Computed values

CH on I/Ru(0001) at an I precoverage of 5.9 atoms/nm², 1.02 nm² cell
functional: rev-vdW-DF2
net Bader charge on the adsorbate: -0.48 e
work function change on adsorption: 0.08 eV
highest harmonic wavenumber of the adsorbate: 2961 cm-1